Computed values

orthorhombic dimolybdenum carbide (Mo₂C) (No. 60), oxygen diffusing interstitially / r2SCAN (remark: not checked against measurements; the lowest interstitial has a host atom off its site, which may take a high barrier to reach; in the undisturbed crystal it would dissolve less, bind to vacancies more strongly and perhaps move faster; reaching this path from the most stable site may cost more) / migration energy E_m along [001] excluding zero-point energy 0.86 eV / zero-point-corrected activation energy for migration in the [001] direction 0.81 eV